Computed values

When lead-site silver in PbSSnTe [R3m] (sublattice concentration 1/7) is calculated with PET-MAD-S 1.6 (machine-learned potential), the substitution energy is 0.97 eV.
We ran PET-OMat-S (machine-learned potential) on sodium-site cadmium (site 1 of 2) in sodium octafluoroprotactinate(V) [I4/mmm] (sublattice concentration 1/6) and found that its substitution energy is 3.12 eV.
We ran PBE on oxygen-site selenium in HfOSi [P4/nmm] (sublattice concentration 1/8) (remark: doubtful: it includes the strain energy of another functional's geometry) and found that its substitution energy is 3.67 eV.
When aluminum-site mercury in magnesium aluminum boride (MgAlB4) [Immm] (sublattice concentration 1/4) is calculated with r2SCAN (remark: doubtful), the substitution energy is 3.78 eV.
When aluminum-site cadmium (site 2 of 2) in ordered Ga0.25Al0.75As [P-3m1] (sublattice concentration 1/12) is calculated with r2SCAN (remark: doubtful: it includes the strain energy of another functional's geometry), the substitution energy is 1.07 eV.
When phosphorus-site silicon (site 1 of 2) in Al3As3Ga2InP3 [Cm] (sublattice concentration 1/9) is calculated with PET-OMAD-S+D3(BJ) (machine-learned potential), the substitution energy is 1.61 eV.
We ran PBEsol on tin-site silver in ordered Sn0.5Ge0.5O2 [P-42_1m] (sublattice concentration 1/4) and found that its substitution energy is 6.21 eV.
We ran PBE+D4 on oxygen-site fluorine in cuprous oxide [Pn-3m] (sublattice concentration 1/8) and found that its substitution energy is 1.41 eV.
We ran PBEsol on Zn substituting for Cu (site 1 of 2) in Cu3AsSe4 [I-42m] (1 in 12) and found that its substitution energy is -0.59 eV.
We ran PET-MAD-S 1.6 (machine-learned potential) on molybdenum-site tin (site 3 of 5) in ordered W0.125Mo0.875N [Pmm2] (sublattice concentration 1/14) and found that its substitution energy is 3.14 eV.
When gallium-site germanium in indium gallium nitride (InGa2N3) [I-4m2] ((001) biaxial strain ε∥ = +2% (ordered-cell indexing), 1 of 10 sublattice sites) is calculated with PBEsol, the substitution energy is 1.19 eV.
When antimony-site tin (site 2 of 2) in β-antimony telluride (sublattice concentration 1/12) is calculated with PET-OMAD-S (machine-learned potential) (remark: doubtful), the substitution energy is -0.31 eV.
We ran MACE-MPA-0 (machine-learned potential) on silver-site palladium (site 1 of 4) in silver bismuth oxide (Ag2BiO3) [Pc] (sublattice concentration 1/8) and found that its substitution energy is -0.72 eV.
We ran rVV10 on Se substituting for Cl in β-MgCl2 [P-3m1] (under +1% of biaxial strain in the (0001) plane, 1 in 36) and found that its substitution energy is 3.42 eV.
When boron-site silicon in cristobalite-type boron phosphate (sublattice concentration 1/5) is calculated with PBE, the substitution energy is 3.41 eV.
We ran PBE on antimony-site silicon in AsB2Sb [R3m] (sublattice concentration 1/7) and found that its substitution energy is -0.63 eV.